Computed values

| Compound | Symmetry | Case | Method | Remark | Result |
|---|---|---|---|---|---|
| C4Hf2MoSi | P3m1, trigonal | P3m1 configuration, 20% heteroatomic pairs | PBEsol | - | density of states within about 0.4 eV of the Fermi level 0.370 states/eV per atom; energy relative to the P3m1 order with 40% unlike pairs 10.73 meV/atom |
| Al2B5N4P3 | R3m, rhombohedral | - | rev-vdW-DF2 | - | density of states within about 0.4 eV of the Fermi level 0.116 states/eV per atom |
| copper indium germanide Cu9In2Ge | P4/mmm, tetragonal | - | r²SCAN | - | density of states within about 0.4 eV of the Fermi level 0.294 states/eV per atom |
| V6AlSn | R-3 | - | MS-PBEl | - | density of states within about 0.4 eV of the Fermi level 1.376 states/eV per atom |
| silver tin bismuth telluride Ag2SnBiTe4 | Cmmm, orthorhombic | - | WC | - | density of states within about 0.4 eV of the Fermi level 0.451 states/eV per atom |
| Pb2CdSnTe4 | P4mm | P4mm order with 29% unlike pairs | PBEsol | doubtful | density of states within about 0.4 eV of the Fermi level 0.209 states/eV per atom |
| lanthanum hexaboride | P4/mmm, tetragonal | with the lattice vectors of PuB6 | HISS | - | density of states within about 0.4 eV of the Fermi level 0.105 states/eV per atom |
| tungsten titanium iridium oxide WTi2IrO8 | Cmm2, orthorhombic | -1.5% [001] uniaxial strain | PBEsol | - | density of states within about 0.4 eV of the Fermi level 0.174 states/eV per atom; energy relative to the unstrained cell 2.113 meV/atom; uniaxial stress, positive in tension -3.985 GPa |